{"compound": "parallel WS2 bilayer at 50% of the in-plane displacement from AbA BcB to AbA CaC", "system": "site order bottom to top, uppercase = anion, E_ext = D/ε0 along +z (up), fixed ions", "method": "r2SCAN+rVV10", "remark": "not checked against measurements", "relative stacking energy at -2 V/nm (AbA BcB at the same field set to zero) [meV per unit cell]": 14.29, "relative stacking energy at -1 V/nm (AbA BcB at the same field set to zero) [meV per unit cell]": 14.04, "relative stacking energy at -0.4 V/nm (AbA BcB at the same field set to zero) [meV per unit cell]": 13.89, "relative stacking energy at 0 V/nm (AbA BcB at the same field set to zero) [meV per unit cell]": 13.79, "relative stacking energy at 0.4 V/nm (AbA BcB at the same field set to zero) [meV per unit cell]": 13.69, "relative stacking energy at 1 V/nm (AbA BcB at the same field set to zero) [meV per unit cell]": 13.53}
{"compound": "bilayer van der Waals heterostructure of MoSe2 on WSe2 with parallel alignment and AbA CaC stacking order", "system": "letters run bottom to top, capital letters denote anions, lattice-matched by strain, E_ext = D/ε_0 out of plane, positive upward, no ionic relaxation in the field", "method": "rev-vdW-DF2", "remark": "not checked against measurements", "relative stacking energy at -2 V/nm (AbA BcB at the same field set to zero) [meV per unit cell]": 2.28, "relative stacking energy at -1 V/nm (AbA BcB at the same field set to zero) [meV per unit cell]": 1.72, "relative stacking energy at -0.4 V/nm (AbA BcB at the same field set to zero) [meV per unit cell]": 1.39, "relative stacking energy at 0 V/nm (AbA BcB at the same field set to zero) [meV per unit cell]": 1.17, "relative stacking energy at 0.4 V/nm (AbA BcB at the same field set to zero) [meV per unit cell]": 0.94, "relative stacking energy at 1 V/nm (AbA BcB at the same field set to zero) [meV per unit cell]": 0.61}
{"compound": "parallel bilayer of WS2 on MoS2 midway between AbA BcB and AbA CaC stacking", "system": "letters run bottom to top, capital letters denote anions, lattice-matched by strain, E_ext = D/ε_0 out of plane, positive upward, no ionic relaxation in the field", "method": "r2SCAN+rVV10", "remark": "not checked against measurements", "relative stacking energy at -2 V/nm (AbA BcB at the same field set to zero) [meV per unit cell]": 14.15, "relative stacking energy at -1 V/nm (AbA BcB at the same field set to zero) [meV per unit cell]": 13.92, "relative stacking energy at -0.4 V/nm (AbA BcB at the same field set to zero) [meV per unit cell]": 13.78, "relative stacking energy at 0 V/nm (AbA BcB at the same field set to zero) [meV per unit cell]": 13.68, "relative stacking energy at 0.4 V/nm (AbA BcB at the same field set to zero) [meV per unit cell]": 13.58, "relative stacking energy at 1 V/nm (AbA BcB at the same field set to zero) [meV per unit cell]": 13.44}